monoclinic K2AsBr5 in No. 5 was studied in rMS-RPBEl, where its heat of formation equals -1.1 eV per atom.
trigonal CoPt2Si6 in No. 164 was studied in SCAN, where its heat of formation equals -0.6 eV per atom.
Within PET-MAD-S 1.6 (machine-learned potential), tetragonal BaCaF2Br2 in No. 99 is found to have a heat of formation of -3.4 eV per atom.
tetragonal Pb2GeS2Se in No. 139 was studied in GGA-PBEsol, where its heat of formation equals -0.4 eV per atom.
tetragonal KRb2CuO2 in No. 139 was studied in HSE (remark: doubtful: it includes the strain energy of another functional's geometry), where its heat of formation equals -1.0 eV per atom.
Within RPA@r2SCAN, cubic SnF3 in No. 225 is found to have a heat of formation of -2.5 eV per atom.
Within DFT-LDA, rhombohedral SrLa2PbO6 in No. 148 (remark: doubtful: it includes the strain energy of another functional's geometry) is found to have a heat of formation of -2.9 eV per atom.
tetragonal VMo2B2 in No. 127 was studied in PET-OMAD-S (machine-learned potential), where its heat of formation equals -0.6 eV per atom.
triclinic NaCuHgSnSSe3 in No. 1 was studied in SevenNet-0 (machine-learned potential), where its heat of formation equals -0.5 eV per atom.
Within GGA-PBEsol, cubic Ag3VSe4 in No. 215 is found to have a heat of formation of -0.3 eV per atom.
monoclinic Hf2S3Te in No. 6 was studied in optB88-vdW, where its heat of formation equals -1.6 eV per atom.
CdNi2Si2 in I4/mmm was studied in r²SCAN, where its heat of formation equals -0.1 eV per atom.
orthorhombic InGa3PSb3 in No. 25 was studied in DFT-LDA, where its heat of formation equals -0.1 eV per atom.
Within HSE, cubic IrCu7 in No. 225 (remark: doubtful: it includes the strain energy of another functional's geometry) is found to have a heat of formation of 0.0 eV per atom.
Within HSE, trigonal Na2InScS4 in No. 164 is found to have a heat of formation of -1.5 eV per atom.
Within SCAN, rhombohedral RbYTe2 in No. 160 is found to have a heat of formation of -1.6 eV per atom.
cubic Au3NbTe4 in No. 215 was studied in DFT-LDA (remark: doubtful: it includes the strain energy of another functional's geometry), where its heat of formation equals -0.1 eV per atom.
tetragonal Zn2GeSiAs4 in No. 121 was studied in PET-OMat-S (machine-learned potential), where its heat of formation equals -0.1 eV per atom.
Within PET-MAD-S 1.6 (machine-learned potential), tetragonal NbSn2 in No. 140 is found to have a heat of formation of -0.1 eV per atom.
Sc3TiIn4 in I4/mmm was studied in HSE, where its heat of formation equals -0.5 eV per atom.
Within DFT-LDA, KAgZnS2 in P2/c is found to have a heat of formation of -0.8 eV per atom.
Within RPA@r2SCAN, AlNbO4 in Pnc2 is found to have a heat of formation of -3.0 eV per atom.
Within HSE, trigonal Sc2HfAu2 in No. 164 is found to have a heat of formation of -0.4 eV per atom.
K2NaAsBr2Cl4 in I4/mmm was studied in PET-MAD-S 1.6 (machine-learned potential), where its heat of formation equals -1.6 eV per atom.